| crystal | system | theory | remark | electric quadrupole coupling constant C_Q of the O-17 nucleus [MHz] |
|---|---|---|---|---|
| amorphous InGaZnO4 | O atom (bonded to 1 Ga and 3 Zn; 3.72 Å from the defect) at interstitial H (charge -1; as a hydroxyl; nearest metals Zn at 2.6 Å, Ga at 2.7 Å, In at 2.7 Å, Zn at 2.8 Å and Ga at 2.8 Å) | LAK on r2SCAN geometries | such values missed their lab check; a learned potential made the glass; metals trap two of the electrons, and in HSE06 such forms are almost never as stable as charge +1 | -3.17 |